Computed values

FeV(BO3)2 (space group R-3), start: HSE06 by DFT (HSE06) -> energy gap Eg of the HSE06 starting point for one-shot GW 2.32 eV